As2Cs2O6Zr (space group P-3m1) by r2SCAN shifted to the HSE06 gap → ordinary refractive index at 589 nm 1.94, n (E ∥ c, λ = 589 nm) 1.84
C8H13NO3S (space group P21) by r2SCAN+rVV10 shifted to the HSE06 gap → refractive index n along [010] at λ = 589 nm 1.63, n(589 nm) at 42° from c 1.63, refractive index at 589 nm in a direction 38° from the a axis 1.64
Al2Cu3GaSe6 (space group C2) by r2SCAN shifted to the HSE06 gap → refractive index n along [010] at λ = 589 nm 2.92, RI at 589 nm (close to the ab-plane normal) 2.97, refractive index at 589 nm in a direction 3° from the a axis 2.98
F7Tl3W (space group R3m) by r2SCAN+U shifted to the HSE06 gap → ordinary refractive index at 589 nm 2.02, n (E ∥ c, λ = 589 nm) 1.89